compound; symmetry; system; theory; result
chalcopyrite silver aluminum diselenide; -; Ag-site In (In_Ag), 1 in 8; DFT-r2SCAN; "a 6.122 Å; unit-cell parameter c 10.77 Å; average bond length at the dopant site (4 nearest neighbors) 2.956 Å; relative change in mean atomic volume 2.692 %"
antifluorite lithia; -; O-site Si (Si_O), 1 in 16; DFT-r2SCAN; "a 4.680 Å; average bond length at the dopant site (8 nearest neighbors) 2.339 Å; relative change in mean atomic volume 7.238 %"
trigonal NbSn4S8Se2; P-3m1, #164; -; r²SCAN+D3(BJ); "a 3.639 Å; unit-cell parameter c 29.93 Å"
MoPd9Ag2; P4/mmm; Cd substituting for Ag, 1 in 4; DFT-r2SCAN; "a 3.933 Å; unit-cell parameter c 11.90 Å; average bond length at the dopant site (12 nearest neighbors) 2.822 Å; relative change in mean atomic volume 0.442 %"
rhombohedral Co2AgCu4; R3m, #160; Co-site Au (Au_Co) (site 1 of 2), 12.5% Au; DFT-PBEsol; "a 2.584 Å; unit-cell parameter c 44.24 Å; average bond length at the dopant site (12 nearest neighbors) 2.586 Å; relative change in mean atomic volume 1.999 %"
tetragonal Zr4PtCu; P4/mmm, #123; Pt-site Co (Co_Pt), 1 in 4; DFT-r2SCAN; "a 3.278 Å; unit-cell parameter c 10.93 Å; average bond length at the dopant site (8 nearest neighbors) 2.849 Å; relative change in mean atomic volume -0.761 %"
orthorhombic ZrMoN2; Pnma, #62; -; DFT-r2SCAN; "a 5.518 Å; lattice parameter b 3.049 Å; unit-cell parameter c 10.47 Å; crystal density 8.112 g cm⁻³; mean distance to the closest neighbouring atom 2.161 Å; shortest interatomic distance 2.116 Å"
orthorhombic CdSiPAs; I2_12_12_1, #24; Si-site B (B_Si), 1 in 10; DFT-r2SCAN; "a 5.737 Å; lattice parameter b 5.815 Å; unit-cell parameter c 10.60 Å; average bond length at the dopant site (4 nearest neighbors) 2.073 Å; relative change in mean atomic volume -2.017 %"
alpha-trimagnesium dinitride; -; Mg-site Ge (Ge_Mg), 1 in 24; DFT-HSE06; "a 9.950 Å; average bond length at the dopant site (4 nearest neighbors) 2.223 Å; relative change in mean atomic volume 0.903 %"
orthorhombic In2Ga2P3As; Fmm2, #42; -; DFT-r2SCAN; "a 8.064 Å; lattice parameter b 8.091 Å; unit-cell parameter c 11.54 Å"
Pb4Cd3S5Te2; Cm; Cl substituting for S (site 2 of 5), 10% Cl; DFT-r2SCAN; "a 18.34 Å; lattice parameter b 4.181 Å; unit-cell parameter c 10.37 Å; average bond length at the dopant site (6 nearest neighbors) 3.128 Å; relative change in mean atomic volume 1.077 %"
tetragonal Ti2Ag; I4/mmm, #139; Ti-site Si (Si_Ti), 1 in 18; DFT-r2SCAN; "a 2.891 Å; unit-cell parameter c 12.14 Å; average bond length at the dopant site (12 nearest neighbors) 2.864 Å; relative change in mean atomic volume -0.986 %"
monoclinic Ge4SSe3; Pm, #6; S-site I (I_S) (site 1 of 2), 1 in 4; r²SCAN+rVV10; "a 9.106 Å; lattice parameter b 3.770 Å; unit-cell parameter c 11.88 Å; average bond length at the dopant site (3 nearest neighbors) 2.994 Å; relative change in mean atomic volume 1.844 %"
tetragonal BaPdGeSi2; I4mm, #107; -; DFT-r2SCAN; "a 4.452 Å; unit-cell parameter c 10.41 Å; crystal density 5.994 g cm⁻³; mean distance to the closest neighbouring atom 2.671 Å; shortest interatomic distance 2.453 Å"
Ti3Mo2Zn; -; film, in (101) orientation,, about 9 Å thick ({310} on the underlying cubic axes); DFT-PBEsol; "a 3.181 Å; lattice parameter b 9.628 Å; mean distance to the closest neighbouring atom 2.574 Å; distance between the outermost atomic planes 7.554 Å"
rhombohedral Sc8Si3Te4Se; R-3m, #166; -; DFT-r2SCAN; "a 7.985 Å; unit-cell parameter c 20.04 Å"
orthorhombic K2Ag2ZrTe4; C222, #21; Zr-site vanadium, 1 in 4; DFT-r2SCAN; "a 6.467 Å; lattice parameter b 14.65 Å; unit-cell parameter c 6.453 Å; average bond length at the dopant site (4 nearest neighbors) 2.605 Å; relative change in mean atomic volume -0.824 %"
La13Zn2; P-1; Ga substituting for Zn, 1 in 4; DFT-r2SCAN; "a 6.657 Å; lattice parameter b 8.830 Å; unit-cell parameter c 9.668 Å; average bond length at the dopant site (8 nearest neighbors) 3.272 Å; relative change in mean atomic volume 0.050 %"
trigonal TaWSSe3; P-3m1, #164; Se-site I (I_Se) (site 2 of 3), 1 in 18; r²SCAN+D3(BJ); "a 3.344 Å; unit-cell parameter c 25.86 Å; average bond length at the dopant site (3 nearest neighbors) 2.804 Å; relative change in mean atomic volume 1.003 %"
CaNb2Ru3; P4/mmm; Ir substituting for Ru (14-fold site), 1 in 12; DFT-r2SCAN; "a 3.192 Å; unit-cell parameter c 10.20 Å; average bond length at the dopant site (14 nearest neighbors) 2.938 Å; relative change in mean atomic volume 0.530 %"
trigonal TiMoTe4; P-3m1, #164; Te-site As (As_Te) (site 1 of 4), 1 in 24; r²SCAN+rVV10; "a 3.651 Å; unit-cell parameter c 27.97 Å; average bond length at the dopant site (3 nearest neighbors) 2.519 Å; relative change in mean atomic volume 0.102 %"
orthorhombic LaZnGe2; Cmcm, #63; -; DFT-PBEsol; "a 4.409 Å; lattice parameter b 16.97 Å; unit-cell parameter c 4.443 Å; crystal density 6.985 g cm⁻³; mean distance to the closest neighbouring atom 2.643 Å; shortest interatomic distance 2.415 Å"
orthorhombic Sr2PtPd3Si4; C222, #21; Pd-site Ag (Ag_Pd) (4-fold site), 1 in 9; DFT-r2SCAN; "a 6.056 Å; lattice parameter b 6.059 Å; unit-cell parameter c 10.14 Å; average bond length at the dopant site (4 nearest neighbors) 2.561 Å; relative change in mean atomic volume 0.582 %"
β-germanium(IV) nitride; P6_3/m, #176; Ge-site Ni (Ni_Ge), 8.33% Ni; DFT-r2SCAN; "a 8.060 Å; unit-cell parameter c 3.084 Å; average bond length at the dopant site (4 nearest neighbors) 1.861 Å; relative change in mean atomic volume 0.656 %"